First-principles data

compound; symmetry; case; method; remark; result
Sn3Si7; Imm2; -; mTASK; -; density of electronic states g(E) within roughly 0.4 eV on either side of the Fermi level 0.050 states/eV per atom
Y3PtZn2; P-3m1; point defect H_i^×, 36-atom cell; r2SCAN; -; density of electronic states g(E) within roughly 0.4 eV on either side of the Fermi level 0.531 states/eV per atom
LiScAs2O7; C2; point defect H_i^×, 33-atom cell; r²SCAN+D3(BJ); -; "net magnetic moment of the simulation cell (spin only) 1 Bohr magnetons; largest atomic spin magnetic moment 0.161 Bohr magnetons"
(0001)-oriented IrPt3Sb8 surface; R-3; 7.5 Å film; MS-B86bl; -; workfunction 4.40 eV
Fr3TeSe; P3; point defect V_Fr^× (site 2 of 2), 30-atom cell; PBEsol; doubtful; "net magnetic moment of the simulation cell (spin only) 0.242 Bohr magnetons; largest atomic spin magnetic moment 0.045 Bohr magnetons"
Sc2S; P63/mmc; (10-10) surface, 8.9 Å film; PBEsol; -; calculated bandgap 0.00 eV
AlSiS3; P-31m; -; SevenNet-l3i5 (machine-learned potential); -; "elastic stiffness c44 31.37 GPa; maximum zone-centre phonon frequency ω_max of the modelled cell 530.0 cm⁻¹; Poisson's ratio from the Hill-averaged bulk and shear moduli 0.238; longitudinal wave velocity of the polycrystalline aggregate 6.635 km/s; polycrystalline transverse sound velocity 3.889 km/s; θ_D from the mean sound velocity 476.4 K"
AuCu2; I4/mmm; -; WC; doubtful: it includes the strain energy of another functional's geometry; ΔH_f -0.01 eV/atom
(100)-oriented Mo3IrPt2 surface; P2/m; 9.7 Å film; PBEsol; -; workfunction 5.17 eV
MnFeCoNi; I-4m2; neutral C interstitial, 32-atom cell, from the pure elements; r2SCAN; doubtful: it includes the strain energy of another functional's geometry; ΔE_f 1.41 eV
MoAl; P4/nmm; -; r2SCAN; -; ΔH_f -0.25 eV/atom
FePd2O6; -; point defect Ni_Pd in a sheet, 1 in 8; r²SCAN+rVV10; doubtful: the cells may be in different spin or electronic states, so their differences needn't come from the stated change; ΔE_sub -2.60 eV
In3Al3As4Sb2; Cm; point defect V_As^× (site 4 of 4), 36-atom cell, from the pure elements; vdW-DF-cx; doubtful: it includes the strain energy of another functional's geometry; ΔE_f 2.19 eV
Ti2PtS4Se2; Cm; -; LDA; doubtful: it includes the strain energy of another functional's geometry; ΔH_f -1.09 eV/atom
(11-20)-oriented Ti2SnN surface; P63/mmc; 6.3 Å film; PET-OMAD-S (machine-learned potential); -; surface formation energy 1.76 J/m2
Ca2InGaN2; P4mm; point defect Yb_Ca (site 1 of 2), 1 in 8; optB86b-vdW; -; density of electronic states g(E) within roughly 0.4 eV on either side of the Fermi level 0.110 states/eV per atom
Be2Sn2PAs3; C2; point defect S_P, 1 in 6; r2SCAN; -; "unit cell dimension a 12.43 angstrom; b 5.573 angstrom; c-axis length 5.575 angstrom; ⟨d⟩ from the doped site to its 2 NNs 2.188 angstrom; relative variation of the volume per atom 0.077 %"
(110)-oriented Ta3Ru4Al surface; P4/mmm; 8.6 Å film; HSE06; -; calculated bandgap 0.00 eV
Hf2Pt2AlSb; I-42d; (110) surface, 8.8 Å film; HISS+SOC; doubtful: it includes the strain energy of another functional's geometry; surface formation energy 2.06 J/m2
Pt3Se4Te2; R3; point defect S_Te (site 2 of 2), 1 in 8; HSE06+D3(BJ); doubtful: it includes the strain energy of another functional's geometry; ΔE_sub 0.13 eV
CoAu2CuSn4; P3m1; point defect V_Sn^× (next to 3 Au and 3 Cu), 32-atom cell, from the pure elements; PET-OMat-S (machine-learned potential); -; ΔE_f 1.04 eV
Pb3Si3C4Ge2; Cm; -; PBEsol; -; volume per atom 17.4 Å³/atom
B3 LiCl; -; point defect Cd_Li, 1 in 27; MACE-MPA-0 (machine-learned potential); -; ΔE_sub 2.43 eV
(110)-oriented ZrTiCoPd surface; P4mm; 6.3 Å film; HSE06; -; density of electronic states g(E) within roughly 0.2 eV on either side of the Fermi level 0.672 states/eV per atom
ZrS2Br2; -; point defect S_Br^× in a sheet, 30-atom cell; PBEsol; doubtful; electron affinity χ 5.78 eV
Ru6CoRhAl8; Cmmm; -; PET-OMat-S (machine-learned potential); -; volume per atom 13.3 Å³/atom
(110)-oriented MoRu2Si surface; P4/mmm; 6.0 Å film; r2SCAN; -; density of electronic states g(E) within roughly 0.2 eV on either side of the Fermi level 0.771 states/eV per atom
(11-20)-oriented V2ZnN surface; R-3m; 5.7 Å film; HSE06; -; calculated bandgap 0.00 eV
Cu2InGaSe4; I-42m; Ge substituting for Ga, 1 in 4; HSE06; doubtful: it includes the strain energy of another functional's geometry; ΔE_sub 1.97 eV
ilmenite NiTiO3; R-3; Si substituting for Ti, 1 in 8; PBEsol; not the ground state; "net magnetic moment of the simulation cell (spin only) 16 Bohr magnetons; largest atomic spin magnetic moment 1.513 Bohr magnetons"
Ge2Mg2Se2STe; Cm; -; B3LYP; doubtful: it includes the strain energy of another functional's geometry; mixing energy relative to Ge2Mg2S3Te and Ge2Mg2Se3Te in the Cm structure 7.725 meV/atom
In2Ga4Te5Se; Cm; sheet, 1 layer; r²SCAN+D3(BJ); -; "mean nearest-neighbour distance 2.600 angstrom; vertical distance between the top and bottom atoms 5.396 angstrom; unit cell dimension a 4.110 angstrom; b 24.05 angstrom"